Simulation summary

With DFT (r2SCAN), we obtain for an oxygen divacancy (V_O–V_O) in beta-gallium oxide [C2/m, #12] (at O sites with 3 Ga neighbors (average 1.91 Å) and 3 Ga neighbors (average 1.87 Å), spin moment 1 μB in the +1 charge state and 0 μB in the 0 charge state, with the 0 charge state in a metastable structure) (remark: one charge is never the lowest (negative U); this method missed its lab check) a (1+/0) CTL above the VBM of 2.36 eV and a (1+/0) CTL below the CBM of 0.66 eV. With DFT (r2SCAN), we obtain for Mo solute atom at the Σ9 (114) symmetric tilt grain boundary about the [1-10] axis in body-centred cubic W (on a W site at a distance of 1.3 Å from the grain boundary plane, 1 solute atom per 0.85 nm² of boundary) (remark: this method missed its lab check) an E_seg vs. substitutional solute in bulk W (E_seg < 0: segregation favored) of -0.11 eV. With r²SCAN+rVV10 on rescaled rev-vdW-DF2 geometries, we obtain for substitutional O at the Co site 0.7 Å below the Si-terminated CoSi2(111) surface (O displaced from the lattice site after relaxation) (remark: the same calculation in rev-vdW-DF2 missed its lab check on pure metals; the thin clean slab is slightly more stable with its upper planes slid) a reaction energy for replacing one Co with O, consuming H2O(g) and forming H2(g) and ferromagnetic Co(s) of 1.18 eV and a solute segregation energy (zero at the corresponding site 3.8 Å deep, negative where this site is more stable) of -0.77 eV. Calculations on one sulfur atom incorporated on the aluminum sublattice of RhAl at 4.3 Å below the Al/Rh-terminated (110) face with rev-vdW-DF2 (remark: this method missed its lab check on pure metals) yield a substitution energy of S for Al (S referenced to gas-phase H2S minus H2, Al to solid Al) of 3.65 eV. Calculations on a surface Al atom (bonded to 5 O, and to N of the adsorbate; 1.9 Å below the adsorbate-free surface's top heavy atom) beside intact adsorbed NH3 on amorphous Al2O3 bearing 7.2 OH groups per square nanometer (coverage 0.90 × 10¹⁴ cm⁻²) with r²SCAN+rVV10 (remark: one small patch, and a learned potential made the glass; the surface is metastable, as it has a lower form) yield a smallest bonded Al–O distance of 1.83 Å, a length of the longest aluminum–oxygen bond of 2.09 Å and a length of the Al-N bond to the adsorbed species of 2.04 Å. Calculations on the aqueous equilibrium [Ru(H2O)6]³⁺ + C5H7O2⁻ ⇌ [Ru(C5H7O2)(H2O)4]²⁺ + 2 H2O (ligand, in any protonation state: acetylacetonate) with PBE0-D3(BJ)/SMD//B3LYP-D4 with no outer waters (remark: the same calculation in ωB97M-V/SMD missed its lab check; the method's mean absolute error on like measurements is 8.8 log units) yield a log10 of the association constant at 25 °C of 30.6. With RPBE on r²SCAN geometries, we obtain for a lithium substitutional in ruthenium [P63/mmc, #194] (remark: not checked against measurements) a Li defect formation energy (reference: elemental bulk Li) of 0.96 eV. Calculations on TiO2 in the rutile structure with In on 1 of the Ti sites and H on 1 of the interstitial sites in 8 formula units (most stable of the configurations tested, unstressed, P1 space group) with HSE06 on r²SCAN+rVV10 geometries (remark: not checked against measurements) yield a calculated band gap of 3.73 eV.